Within PBEsol, CsBaCO3F (P-6m2, #187) is found to have an elastic constant C33 of 77.63 GPa, an elastic constant C44 of 11.92 GPa, a Poisson's ratio (Hill) of 0.317, an aggregate compressional wave velocity V_P of 3.860 km s⁻¹, an aggregate shear-wave velocity V_S of 1.996 km s⁻¹ and a Debye temperature from elastic constants of 247.9 K.
Cs2CdCl2Br2 (I4/mmm) was studied in PBEsol, where its elastic constant C33 equals 31.44 GPa, its elastic constant C44 equals 3.31 GPa, its Poisson's ratio (Hill) equals 0.328, its aggregate compressional wave velocity V_P equals 2.571 km s⁻¹, its aggregate shear-wave velocity V_S equals 1.302 km s⁻¹ and its Debye temperature from elastic constants equals 133.3 K.
SrAlLaIn (P4mm, #99) was studied in HSE06, where its elastic constant C33 equals 50.00 GPa, its elastic constant C44 equals 38.03 GPa, its Poisson's ratio (Hill) equals 0.251, its aggregate compressional wave velocity V_P equals 3.722 km s⁻¹, its aggregate shear-wave velocity V_S equals 2.146 km s⁻¹ and its Debye temperature from elastic constants equals 226.8 K.
Within PBEsol, Sc2TiB6 (P6/mmm) is found to have an elastic constant C33 of 407.0 GPa, an elastic constant C44 of 222.8 GPa, a Poisson's ratio (Hill) of 0.116, an aggregate compressional wave velocity V_P of 11.40 km s⁻¹, an aggregate shear-wave velocity V_S of 7.516 km s⁻¹ and a Debye temperature from elastic constants of 1164 K.
Within PBEsol, Sr3STe2 (P-3m1, #164) is found to have an elastic constant C33 of 64.29 GPa, an elastic constant C44 of 33.94 GPa, a Poisson's ratio (Hill) of 0.244, an aggregate compressional wave velocity V_P of 3.973 km s⁻¹, an aggregate shear-wave velocity V_S of 2.313 km s⁻¹ and a Debye temperature from elastic constants of 239.1 K.
Within PBEsol, SrPdF6 (R-3, #148) is found to have an elastic constant C33 of 35.49 GPa, an elastic constant C44 of 20.85 GPa, a Poisson's ratio (Hill) of 0.163, an aggregate compressional wave velocity V_P of 2.447 km s⁻¹, an aggregate shear-wave velocity V_S of 1.553 km s⁻¹ and a Debye temperature from elastic constants of 202.8 K.
ordered Mg0.25Cd0.25Hg0.5Se (I-42m, #121) was studied in PBEsol, where its elastic constant C33 equals 59.96 GPa, its elastic constant C44 equals 21.29 GPa, its Poisson's ratio (Hill) equals 0.368, its aggregate compressional wave velocity V_P equals 3.322 km s⁻¹, its aggregate shear-wave velocity V_S equals 1.516 km s⁻¹ and its Debye temperature from elastic constants equals 167.4 K.
TiMo5Ge2 (P-4m2) was studied in PBEsol, where its elastic constant C33 equals 435.3 GPa, its elastic constant C44 equals 114.0 GPa, its Poisson's ratio (Hill) equals 0.273, its aggregate compressional wave velocity V_P equals 6.566 km s⁻¹, its aggregate shear-wave velocity V_S equals 3.667 km s⁻¹ and its Debye temperature from elastic constants equals 495.6 K.
CaPd2P2 (P4/mmm, #123) was studied in PBEsol, where its elastic constant C33 equals 233.4 GPa, its elastic constant C44 equals 32.37 GPa, its free-carrier plasma energy averaged over all directions equals 4.688 eV, its ħω_p,ab equals 4.513 eV, its Drude plasma energy ħω_p along the c axis equals 5.021 eV and its bulk resistivity × MFP, directional mean equals 15.51 10⁻¹⁶ Ω m².
Within PBEsol, Ti5CuAl4 (P4/mmm, #123) is found to have an elastic constant C33 of 175.7 GPa, an elastic constant C44 of 114.5 GPa, a Poisson's ratio (Hill) of 0.265, an aggregate compressional wave velocity V_P of 6.969 km s⁻¹, an aggregate shear-wave velocity V_S of 3.938 km s⁻¹ and a Debye temperature from elastic constants of 524.7 K.
Within r2SCAN, 4H-SiC (under 2.5 GPa pressure) is found to have an elastic constant C33 of 593.3 GPa, an elastic constant C44 of 174.6 GPa, a Poisson's ratio (Hill) of 0.163, an aggregate compressional wave velocity V_P of 12.53 km s⁻¹, an aggregate shear-wave velocity V_S of 7.950 km s⁻¹ and a Debye temperature from elastic constants of 1200 K. In experiments on SiC (4H, P63mc) at ambient pressure, the C33 is 553 GPa (300 K), the Poisson's ratio is 0.14, the longitudinal speed of sound is 13.5 km/s and the Debye temperature is 1300 K (300 K). In experiments on SiC (hexagonal (4H, 6H), P63mc) at ambient pressure, the C44 is 169 GPa (single crystal, one value given for both 4H and 6H). In experiments on SiC (phase not stated) at ambient pressure, the transverse speed of sound is 7.8 km/s (ceramic, armour-grade tile, density 3.154 g/cm3, ultrasonic).
Within PBEsol, SrLa2AlN (P4/mmm, #123) is found to have an elastic constant C33 of 107.2 GPa, an elastic constant C44 of 34.71 GPa, a free-carrier plasma energy averaged over all directions of 2.668 eV, a ħω_p,ab of 2.657 eV, a Drude plasma energy ħω_p along the c axis of 2.690 eV and a bulk resistivity × MFP, directional mean of 24.00 10⁻¹⁶ Ω m².